Simulation summary

freestanding Hf$_{0.5}$Zr$_{0.5}$O$_2$ membrane with (011) faces and 8 cation layers, derived from the monoclinic P21/c polymorph, layer-by-layer Hf/Zr alternation, 1 O per surface exchanged for Cl (2 Cl per O) in a 38 Å² cell by r²SCAN+rVV10 (remark: not checked against measurements; the k-mesh can miss a band edge) -> ionization energy of the surface with the higher vacuum level 8.61 eV, ionization potential (IP) at the face with the lower vacuum level 8.56 eV, electron affinity (EA) at the higher-vacuum-level face 4.38 eV, χ (surface with lower E$_{vac}$) 4.34 eV, calculated E$_g$ (counting any surface states) 4.2 eV